DFT results

| formula | space group | system | functional | remark | result |
|---|---|---|---|---|---|
| Bi₂RuFeO₆ | R3 | -3.6% (0001) biaxial strain, out-of-plane dimension fixed | GGA-PBEsol | - | average nearest-neighbour interatomic distance 2.022 Å; minimum first-shell distance around Bi 2.307 Å; longest Bi bond length in the first coordination shell 2.420 Å |
| CuAlAsCl | R3m | - | PBE+D3(BJ) | doubtful | density of states within about 0.2 eV of the Fermi energy 0.144 states/eV per atom |
| Li₈CoO₆ | P6₃cm | - | GGA-PBE | - | cell parameter a 5.530 Å; length of lattice vector c 10.84 Å; calculated density 2.434 g/cm^3; average nearest-neighbour interatomic distance 1.913 Å |
| TiTaAl₂ | Cmmm | - | GGA-PBEsol | - | cell volume per atom 16.0 Å³ per atom |
| CuSnO₃ | R3̄ | in the MnSnO₃ lattice | GGA-PBE | - | density of states within about 0.2 eV of the Fermi energy 0.888 states/eV per atom; maximum local spin moment 0.575 μB |
| ZnTlInO₄ | R3m | - | SevenNet-l3i5+D3(BJ) (machine-learned potential) | - | isotropic shear modulus μ (Hill approximation) 34.95 GPa; VRH-averaged elastic modulus E 96.14 GPa; elastic stiffness constant C11 185.3 GPa; elastic stiffness constant C12 124.7 GPa; elastic stiffness constant C13 93.07 GPa; elastic stiffness constant C33 172.2 GPa |
| Al₅C₃N | P6₃/mmc | +2% [0001] uniaxial strain | GGA-PBE | - | effective mass of electrons 0.35 mₑ |
| Cd2Hg2Se3Te | Pm | +4.5% shear strain between [100] and [001] | GGA-PBEsol | doubtful: the cell may not be fully relaxed | minimum first-shell distance around Se 2.633 Å |